The C–La complex (C(O)–La(Hf)) in monoclinic HfO₂ (charge +2, spin 1/2, on the O site with 3 Hf at a mean 2.08 Å, about C1 symmetry, nucleus: Hf with 7 O at 2.04 to 2.26 Å and 1 C at 2.47 Å, 2.47 Å from the atom with the most spin) was studied in DD-PBE0 on HSE06 geometries (remark: the isotropic part lacks core polarization), where its isotropic hyperfine coupling constant of ¹⁷⁷Hf equals -9.61 MHz and its ¹⁷⁷Hf dipolar HFC A_dip (A∥ = A_iso + 2A_dip) equals 1.73 MHz.